[r2SCAN+SOC] La2Ir3NiP4 (P-4m2, tetragonal): density of states within about 0.4 eV of the Fermi level = 0.524 states/eV per atom
[GGA-PBEsol] Ti5Co4Pd (P4/mmm), Zn substituting for Co (13-fold site), 1 in 16: density of states within about 0.4 eV of the Fermi level = 1.121 states/eV per atom, spin polarisation near the Fermi level = 12.68 %, largest spin moment on one atom = 0.903 μB
[HSE03] L12 AuCu3 (Pm-3m, cubic), As atom occupying a Cu lattice site, 1 in 24: density of states within about 0.4 eV of the Fermi level = 0.261 states/eV per atom
[vdW-DF-cx] Au4AgCu2 (Pbam, orthorhombic), Pd atom occupying an Au lattice site (12-fold site), 1 in 16: density of states within about 0.4 eV of the Fermi level = 0.310 states/eV per atom